Crystal	Symmetry	Method	Remark	Mean electron mass [m_e]
SiGe	C2/c	GGA-PBEsol	doubtful	0.26